DFT results

## Ti4Nb3 (I4/mmm, tetragonal), (110) face, slab thickness = 11.5 Å
r2SCAN+D3(BJ) results
γ_surf: 2.46 J/m^2

## RbCdIrCl6 (P312, trigonal), (11-20) face, slab thickness = 13.0 Å
r2SCAN+rVV10 results
γ_surf: 0.48 J/m^2

## HfCoNiGa (F-43m, cubic), (110) face, slab thickness = 8.5 Å
r2SCAN meta-GGA results
γ_surf: 2.07 J/m^2

## ordered Mg0.4Cd0.6S (Imm2, orthorhombic), (010) face, slab thickness = 10.2 Å
DFT-LDA results
remark: doubtful: it includes the strain energy of another functional's geometry
γ_surf: 0.72 J/m^2

## B2 ScAg (Pm-3m, cubic), (110) face, slab thickness = 12.0 Å
r2SCAN meta-GGA results
γ_surf: 1.25 J/m^2

## NbIr (Pmma), (100) surface, 13.7 Å film
PET-OMAD-S (machine-learned potential) results
γ_surf: 2.39 J/m^2

## PbO2 (plumbic oxide) (Pnma, orthorhombic), (100) face, slab thickness = 8.1 Å
r2SCAN meta-GGA results
γ_surf: 0.64 J/m^2

## Fe4NiAl5 (P4/mmm, tetragonal), (110) face, slab thickness = 6.1 Å
DFT (PBEsol) results
γ_surf: 2.31 J/m^2

## La6In2Al (P-62m), (10-10) surface, 7.3 Å film
HSE12s results
remark: doubtful: it includes the strain energy of another functional's geometry
γ_surf: 0.87 J/m^2

## MgTi2Pt2 (P4/mbm, tetragonal), (101) face, slab thickness = 9.6 Å
HSE06 hybrid DFT results
remark: doubtful: it includes the strain energy of another functional's geometry
γ_surf: 1.84 J/m^2

## CsMnVCl6 (P312, trigonal), (11-20) face, slab thickness = 9.5 Å
r2SCAN+rVV10 results
remark: doubtful: it includes the strain energy of another functional's geometry
γ_surf: 0.22 J/m^2

## NP-LaPdSn, (001) face, slab thickness = 15.8 Å
DFT (PBEsol) results
γ_surf: 1.31 J/m^2

## ordered NaNbSe1.5S0.5 (P3m1, trigonal), (11-20) face, slab thickness = 3.5 Å
r2SCAN meta-GGA results
γ_surf: 0.72 J/m^2

## CaIrO3 (calcium iridate) (R-3, rhombohedral), (0001) face, slab thickness = 19.4 Å
r2SCAN meta-GGA results
γ_surf: 0.74 J/m^2

## In3BiSe (P21/m, monoclinic), (100) face, slab thickness = 6.5 Å
r2SCAN meta-GGA results
remark: doubtful: it includes the strain energy of another functional's geometry
γ_surf: 0.29 J/m^2

## ThNiSi (I41md, tetragonal), (100) face, slab thickness = 8.1 Å
MS-PBEl results
remark: doubtful: it includes the strain energy of another functional's geometry
γ_surf: 1.70 J/m^2

## Pt2NiCu3 (I41/amd, tetragonal), (001) face, slab thickness = 16.5 Å
EAM (force field) results
γ_surf: 2.55 J/m^2

## TaNb2Mo5 (I4/mmm, tetragonal), (100) face, slab thickness = 4.5 Å
HSE12s results
remark: doubtful: it includes the strain energy of another functional's geometry
γ_surf: 3.08 J/m^2

## Co2Pt5Ni3 (C2/m), (100) surface, 8.1 Å film
PET-OMat-S (machine-learned potential) results
γ_surf: 2.35 J/m^2

## ScInSe2 (R3m, rhombohedral), (11-20) face, slab thickness = 5.7 Å
DFT (PBEsol) results
γ_surf: 0.60 J/m^2

## NiCuZnAl (F-43m, cubic), (110) face, slab thickness = 8.2 Å
vdW-DF3-opt1 results
remark: doubtful: it includes the strain energy of another functional's geometry
γ_surf: 1.59 J/m^2

## Zr2Ni2Sn (P42/mnm, tetragonal), (100) face, slab thickness = 7.0 Å
r2SCAN+rVV10 results
remark: doubtful: it includes the strain energy of another functional's geometry
γ_surf: 2.22 J/m^2

## ordered In0.2Al0.8Sb (I-4m2, tetragonal), (100) face, slab thickness = 4.4 Å
rev-vdW-DF2 results
remark: doubtful: it includes the strain energy of another functional's geometry
γ_surf: 0.56 J/m^2

## Ta2RuPt (I4/mmm), (100) surface, 6.1 Å film
DFT (PBEsol) results
γ_surf: 3.02 J/m^2